DFT results

As2 Ni1 Pd1 Zn2 [P$\bar{4}$m2] by r2SCAN (remark: doubtful: the cell and its end members may not have kept one structure) → mixing enthalpy with respect to F$\bar{4}$3m NiZnAs and F$\bar{4}$3m PdZnAs -9.507 meV atom⁻¹